Within GGA-PBEsol, RhNbTaTi (F4̄3m) (remark: without LO-TO splitting) is found to have a top zone-centre optical mode of 246 1/cm.
Rb2GeClI3 (Immm) was studied in PET-MAD-S 1.6 (machine-learned potential), where its bulk modulus equals 16 GPa.
Within DFT-LDA, MnAg7AuCu2 (Cm) (remark: doubtful: it includes the strain energy of another functional's geometry) is found to have a ΔH_f of 0.13 eV atom⁻¹.
Within SCAN+rVV10, BiRhBaO₆ (P312) is found to have a maximum atom-resolved spin moment of 1.033 Bohr magnetons.